| Compound | System | Method | Remark | log10 of the uptake rate ratio of Mo(110) to SiO₂ at 250 °C | log10 of the uptake rate ratio of Mo(110) to SiO₂ at 400 °C | log10 of the uptake rate ratio of Mo(110) to SiO₂ at 550 °C |
|---|---|---|---|---|---|---|
| bare Mo(110) versus amorphous SiO2 with 4.1 OH per nm² | initial uptake of MoCl5 after the inhibitor p-toluidine (100 Pa; a layer with a one-molecule gap in each cell wherever it stays), precursor at 10 Pa | transition-state theory on r2SCAN+rVV10 (no better than guessing on published processes) | this method missed its lab check on sticking probabilities; first steps on ideal surfaces, not a film's selectivity; one patch of a glass that a learned potential made; the slab has a lower form; this approach missed its lab check on selectivity; uptake on Mo(110) may be too high; uptake on SiO2 may be too low | 1.0 | 1.8 | 2.2 |